Compound & Space group & System & Functional & Remark & Result \\
\hline
amorphous InGaZnO4 & - & Zn atom (neighbours O at 1.97, 2.02, 2.03 and 2.21 Å; H at 1.75 Å; nearest metal Zn at 2.85 Å; 1.75 Å from the defect) at interstitial H (charge -1; as H on metal; nearest metals Zn at 1.8 Å, In at 1.8 Å, In at 2.6 Å, In at 3.2 Å and Ga at 3.3 Å) & HSE06 ΔSCF on r2SCAN geometries & not checked against measurements; a learned potential made the glass; usually not the lowest form at this charge; includes a lasting rearrangement of the glass; without the cell's charged background, about 0.2 eV higher per unit of positive charge & Zn 2p core-level binding energy shift relative to the Zn average in the defect-free film -0.09 eV \\
uncovered (0001) face of ruthenium & - & C atom (in C10H24N3W; bonded to 3 H and N; one of 2 alike) of reacted W(NtBu)2(NMe2)2 (split into C10H24N3W (on Ru) and C2H6N (on Ru)), coverage = 0.63/nm2 & RPBE ΔSCF on r2SCAN+rVV10 geometries & not checked against measurements; other products may be lower & core-level C 1s binding-energy shift (relative to C bonded to 3 H and N in gaseous W(NtBu)2(NMe2)2, after adding the adsorbate-free surface's work function) -0.43 eV \\
a-SiO2 (4.1 OH/nm²) & - & reaction O-H* + HfCp(NMe2)3 → O-Hf(C5H5)(NMe2)2* + HNMe2 (HfCp(NMe2)3 = (cyclopentadienyl)tris(dimethylamido)hafnium) at a full inhibitor layer of 1,2,4-triazole (bound by triazole + OH* → C2H2N3* + H2O; 3.4 per nm²), A = 1.45 nm² per cell & ωB97M-V//r2SCAN+rVV10 & not checked against measurements; a spectator ligand has slipped on or left its metal; one patch of a glass that a learned potential made; the slab has a lower form & adsorbed-product state energy with respect to the isolated reactants -0.01 eV \\
β-Si3N4(10-10) slab terminated by 4.5 NH2 and 4.5 NH per square nanometer of surface & - & surface N atom (bonded to H and Si, and to Hf of the adsorbate; donating an H bond to N; level with the adsorbate-free surface's top heavy atom) beside the adsorbed product of the step N-H* + Hf(NMe2)4 → N-Hf(NMe2)3* + HNMe2, coverage = 0.76/nm2 & HSE06 ΔSCF on r2SCAN+rVV10 geometries & its lab check passed, but had no case like this; the product may have lower forms & binding energy Eb of the nitrogen 1s level with respect to the vacuum level of the surface without adsorbates (calibrated to one measured line) 400.66 eV; XPS chemical shift of N 1s from the substrate component -0.74 eV \\
monoclinic HfO2 & P21/c, no. 14 & gold interstitial, defect charge +2, electron spin 1/2, point symmetry close to Ci & DD-PBE0 on HSE06 geometries & this charge is never the stable one & total spin population on the Au atoms 0.45 electrons; total spin population on the Hf atoms -0.02 electrons; total spin population on the O atoms 0.57 electrons \\
H-terminated Si(111) (initially one H per surface Si) with 7.8 H atoms per nm² replaced by Cl & - & recoil ejection of SiCl from the surface, one run with SiCl recoiling as a unit at an initial 8.435 eV along the outward normal, bound to the surface by 3 Si–Si bonds, its Si starting 2.06 Å below the uppermost atom, 1.15 nm² supercell at 0 K & r2SCAN molecular dynamics & - & restoring force on SiCl at 140.08 fs 0.35 eV/Å; restoring force on SiCl at 181.07 fs 0.17 eV/Å \\
amorphous In2O3 & - & In atom (bonded to 5 O; 3.40 Å from the defect) at interstitial H (charge -1; as H on metal; nearest metals In at 1.8 Å, In at 2.0 Å, In at 3.1 Å, In at 3.4 Å and In at 3.4 Å) & HSE06 on r2SCAN geometries & such values missed their lab check, which had only other elements; a learned potential made the glass; usually not the lowest form at this charge; includes a lasting rearrangement of the glass & C_Q (e²qQ/h) of ¹¹⁵In -60 MHz \\
a regular O atom near the interface of amorphous SiO2 on amorphous InGaZnO4 & - & 3.2 Å into the amorphous SiO2 from interface 1, total charge +1, reaction: O-H → H on another O, sought towards the channel's middle & r²SCAN & one path at one site in one model; may include a change elsewhere in the stack; only H's modes are counted; not checked against measurements & ZPE correction to the forward barrier (H) -0.119 eV; ZPE correction to the forward barrier (D) -0.084 eV; ΔE_ZPE,rev (H) -0.118 eV; ΔZPE‡_rev (D) -0.084 eV; zero-point vibrational energy (ZPVE) correction to the energy of reaction, with H 0.000 eV; zero-point energy correction to the reaction energy, with deuterium 0.000 eV \\
the gas-phase ligand exchange AlF3 + AlI3 → AlF2I + AlFI2 & - & - & r2SCAN-D4//ωB97X-D3(BJ) & not checked against measurements & molar reaction enthalpy ΔrH at T = 298 K 0.4 kJ mol⁻¹ \\
reaction Ni(Cp)* + H* → Ni* + CpH* on Ni-terminated δ-Ni2Si(100) (axes b < a < c) & - & - & harmonic transition-state theory on rev-vdW-DF2 & this method missed its lab check on barriers; the saddle is only one stage's, and another may be higher; DFT didn't follow the whole path & base-10 logarithm of the per-site forward rate constant in s⁻¹ at 200 °C and unit coverages 6.0; base-10 logarithm of the per-site forward rate constant in s⁻¹ at 300 °C and unit coverages 7.1; base-10 logarithm of the per-site forward rate constant in s⁻¹ at 400 °C and unit coverages 8.0; log₁₀(k_−1/s⁻¹), reverse step, per site with θ = 1 for each reacting adsorbate, T = 300 °C 8.7 \\
the reaction CNH* → NH* + C* on Mo(111) & - & - & rev-vdW-DF2 & not checked against measurements & ΔE_rxn (species adsorbed separately) -0.46 eV \\